Simulation summary

## Ba6Ni5O15 [R32], Ga substituting for Ni (site 2 of 3), 1 in 5
r2SCAN results
substitution energy: -2.25 eV

## TiNbSi [P31m, #157], W substitutional on Ti, 1 in every 9 substituted
r2SCAN results
substitution energy: 1.26 eV